{"formula": "SrB3C3", "sg": "Pm-3n", "xc": "r2SCAN", "net magnetization [μB/atom]": 0.00}
{"formula": "Pd₄Si", "sg": "Cmmm", "xc": "r2SCAN", "net magnetization [μB/atom]": 0.00}
{"formula": "BiInNi₂Th₂", "sg": "I-42d", "xc": "r2SCAN", "net magnetization [μB/atom]": 0.00}
{"formula": "Al₂CTe", "sg": "Pna2₁", "xc": "HSEsol", "net magnetization [μB/atom]": 0.00}
{"formula": "NbMo2Ga", "sg": "Fm-3m", "xc": "r2SCAN", "net magnetization [μB/atom]": 0.00}
{"formula": "NiCu₂SiO₄", "sg": "P2/m", "xc": "r2SCAN+U", "net magnetization [μB/atom]": 0.00}
{"formula": "Cd₃Ag", "sg": "Pmmn", "xc": "r2SCAN", "net magnetization [μB/atom]": 0.00}
{"formula": "Ta2CSe2", "sg": "P-3m1", "xc": "r2SCAN+D4", "net magnetization [μB/atom]": 0.00}
{"formula": "InBaO", "sg": "P4/mmm", "xc": "r2SCAN", "net magnetization [μB/atom]": 0.00}
{"formula": "HgMg₂Se₃", "sg": "P3m1", "xc": "r2SCAN", "net magnetization [μB/atom]": 0.00}
{"formula": "SbICl2", "sg": "P21/c", "xc": "HSE06+D3", "net magnetization [μB/atom]": 0.00}
{"formula": "CuLuO₃", "sg": "Pnma", "xc": "r2SCAN+U", "net magnetization [μB/atom]": 0.00}
{"formula": "LiIn2S4", "sg": "Fd-3m", "xc": "r2SCAN", "net magnetization [μB/atom]": 0.14}
{"formula": "W3B2", "sg": "Cmmm", "xc": "PBEsol", "net magnetization [μB/atom]": 0.00}
{"formula": "Pb5Po2Te2", "sg": "P4/nmm", "xc": "r2SCAN+rVV10", "net magnetization [μB/atom]": 0.00}
{"formula": "SiSe₂O₆", "sg": "Pa-3", "xc": "r2SCAN+rVV10", "net magnetization [μB/atom]": 0.00}